Computed values

WC predicts that PbCd4S5 (C2/m, #12) has a volume per atom of 21 Å3/atom.
LDA predicts that a nanosheet of lead(II) selenide (PbSe) (Cmcm, #63) (3 layers) has a cleavage energy E_cl of 0.4 J m-2.
LDA predicts that ordered W0.25Mo0.75 (Cmmm, #65) has an electronic DOS in a window of about ±0.2 eV centered on the Fermi energy of 0.613 states/eV per atom and a ⟨v_F⟩ of 7.171 10⁵ m/s.
LDA gives HgGeSb2 (R3m, #160) an electronic DOS in a window of about ±0.4 eV centered on the Fermi energy of 0.352 states/eV per atom.
r²SCAN gives the point defect Te_P in ordered GaP0.5As0.5 (Pmn21, #31) (1 in 8) an a-axis length of 3.983 angstrom, a lattice constant b of 7.948 angstrom, a unit-cell edge length c of 5.598 angstrom, a mean distance between the dopant and its 4 nearest neighbours of 2.681 angstrom and a ΔV/V (per-atom volumes) of 3.258 %.
Experiment gives KFeSe2 (C2/c) an ordered moment of 3 μB (for Fe, moment perpendicular to chain). HSE06 gives KFeSe2 (C2/c, #15) a calculated largest energy gap near the Fermi level of 1.822 eV, a calculated highest occupied to lowest unoccupied eigenvalue gap of 1.822 eV and a maximum spin magnetic moment on a single atom of 3.514 Bohr magnetons.
LDA predicts that Cd2Zn2TeSe3 (R3m) has a volume per atom of 26 Å3/atom.
rVV10 predicts that a nanosheet of TiVP2Te6 (C2, #5) (1 layer) has a cleavage energy E_cl of 0.4 J m-2.